DFT results

Q: What does WC give for palmierite-type Ba3Nb2O8 in R-3m?
A: The theoretical minimum direct band gap is 4.614 eV.

Task: estimate the vdW-DF2 result for Cr₂Ti₂C₃N in R3̄m, no. 166.
Answer: ΔH_f -0.59 eV/atom

Q: What does MN15-L give for Nb3CoNi2Si3 in P3m1 (on the lattice of V3CoNi2Si3)?
A: The density of states N(E) averaged over approximately E_F ± 0.2 eV is 0.423 states/eV per atom.

Q: What does r2SCAN+SOC give for Ga₃Zn₄CuY₂ in P4̄m2, no. 115 ((100) plane strained biaxially by -2%)?
A: The V/N is 17.1 Å3/atom.

Task: estimate the OFR2 result for ZnTi₂N in R3̄m, no. 166 (under uniaxial strain of +1.6% in the [11̄00] direction).
Answer: theoretical bandgap 0.00 eV

Q: What does SevenNet-0 (machine-learned potential) give for AlCoCuMn in F4̄3m, no. 216?
A: The lowest optical-branch frequency at the BZ center (negative for an imaginary mode) is 139.9 1/cm.

Q: What does PBEsol give for CoPt₄Mo₃ in Cmm2, no. 35?
A: The elastic-constant Debye temperature T_D is 360.0 K.

Task: estimate the r²SCAN result for Sn₃Zn₃TaZr₂Mg₃ in P1̄, no. 2 (P1̄ atomic arrangement with 56% mixed pairs).
Answer: density of states N(E) averaged over approximately E_F ± 0.4 eV 0.415 states/eV per atom and E − E(P1̄ order, 67% unlike pairs) -2.180 meV atom⁻¹

Task: estimate the MACE-MPA-0 (machine-learned potential) result for Al₄MgLi in F4̄3m, no. 216.
Answer: arithmetic mean of the Voigt and Reuss shear moduli 24.42 GPa, VRH-averaged elastic modulus E 63.22 GPa, second-order elastic constant C11 77.40 GPa, second-order elastic constant C12 38.28 GPa, second-order elastic constant C44 28.32 GPa and Voigt-Reuss-Hill Poisson ratio ν_VRH 0.295

Q: What does vdW-DF-C09 give for GaMnInCl₆ in P312, no. 149 ((0001)-layered antiferromagnetic order)?
A: The maximum local spin moment is 4.440 μB.

Q: What does r²SCAN give for Ti₂WGe₂Si₄ in C2/m, no. 12?
A: The density ρ is 6.842 g/cm3, the ⟨d_NN⟩ is 2.633 angstrom, the lattice parameter along the a axis is 12.76 angstrom, the cell parameter along the b axis is 3.240 angstrom, the unit cell dimension c is 8.136 angstrom and the lattice angle β of the conventional cell is 129.2 deg.

Q: What does r²SCAN give for ZrNi8 in I4/mmm (spins alternating (001) planes)?
A: The lattice parameter along the a axis is 7.598 angstrom, the unit cell dimension c is 3.589 angstrom, the density ρ is 8.989 g/cm3 and the ⟨d_NN⟩ is 2.440 angstrom.

Q: What does vdW-DF-C09 give for ZrTi₅ in Amm2, no. 38 (remark: doubtful: it includes the strain energy of another functional's geometry)?
A: The ΔH_f is 0.04 eV/atom.

Q: What does HSE06 give for HfNb2TiO8 in P2/m?
A: The net magnetic moment μ is 0.17 μ_B/atom.

Measurements on unstrained ZnSe (wurtzite, P63mc) find a band gap of 2.8 eV.
Q: What does SOGGA11 give for wurtzite ZnSe in P63mc (+1.5% uniaxial strain along [11-20])?
A: The theoretical minimum direct band gap is 1.759 eV.

Task: estimate the LDA result for PbGe₃C₂ in P3m1, no. 156 ((112̄0) in-plane biaxial strain of -2.25%, no out-of-plane cell relaxation).
Answer: theoretical bandgap 0.00 eV

Task: estimate the TASK result for Sn₆AgNi₂ in C2/m, no. 12 ((001) plane strained biaxially by +1.5%).
Answer: density of states N(E) averaged over approximately E_F ± 0.2 eV 0.419 states/eV per atom

Task: estimate the HSE06 result for In₂Cu₂NiAgZr₂ in P4̄m2, no. 115 (remark: doubtful: it includes the strain energy of another functional's geometry).
Answer: ΔH_f -0.32 eV/atom

Task: estimate the PET-MAD-S 1.6 (machine-learned potential) result for ScPt2Hg in P4/mmm.
Answer: lowest optical-branch frequency at the BZ center (negative for an imaginary mode) 79.19 1/cm

Q: What does r2SCAN+rVV10 give for Pb₂SeBr₂ in R3̄m, no. 166 (under uniaxial strain of -1.2% in the [11̄00] direction)?
A: The conduction-band effective mass is 0.28 mₑ.

Task: estimate the LDA result for Ni₄PdAuFe₂ in P4/mmm, no. 123 (remark: without LO-TO splitting).
Answer: highest phonon wavenumber at q = 0 (without LO–TO splitting) 261 1/cm

Task: estimate the HSEsol result for MoNb₂Ge₂ in P4/mbm, no. 127 (remark: without LO-TO splitting).
Answer: highest phonon wavenumber at q = 0 (without LO–TO splitting) 314 1/cm

Task: estimate the SevenNet-l3i5 (machine-learned potential) result for BiSn₂Zn₂AsSb₂ in P1, no. 1 (under uniaxial strain of +2.4% in the [001] direction).
Answer: V/N 31.9 Å3/atom

Task: estimate the rVV10 result for C5H6O2 in P21/c (at 4.5 GPa).
Answer: lowest optical-branch frequency at the BZ center (negative for an imaginary mode) 65.90 1/cm

Q: What does r²SCAN give for PbPu in Cmmm, no. 65?
A: The net magnetic moment μ is 2.98 μ_B/atom.

Task: estimate the r²SCAN result for CdAuLaCa in F4̄3m, no. 216.
Answer: compression modulus 54 GPa

Task: estimate the PBEsol result for CrInO₂ in C2/m, no. 12 ((010) plane strained biaxially by +1.5%).
Answer: density of states N(E) averaged over approximately E_F ± 0.4 eV 0.409 states/eV per atom, maximum local spin moment 2.642 μB, strain energy 4.541 meV atom⁻¹ and direction-averaged in-plane stress σ_ip (positive for tension) 3.812 GPa

Q: What does r²SCAN give for Ti₇Ir in I4/mmm, no. 139?
A: The ΔH_f is -0.25 eV/atom.

Task: estimate the PBEsol result for NaFeP in P4/nmm (at 1.5 GPa).
Answer: density of states N(E) averaged over approximately E_F ± 0.2 eV 0.427 states/eV per atom

Task: estimate the PBEsol result for Ta2MoCo8Ni in P3m1.
Answer: V/N 11.6 Å3/atom

Q: What does PBEsol give for stannite copper cadmium germanium selenide ((001) plane strained biaxially by -2%) (remark: doubtful)?
A: The direction-averaged in-plane stress σ_ip (positive for tension) is -1.424 GPa.

Q: What does LDA give for CdPbSTe in R3m, no. 160?
A: The conduction-band effective mass is 0.35 mₑ.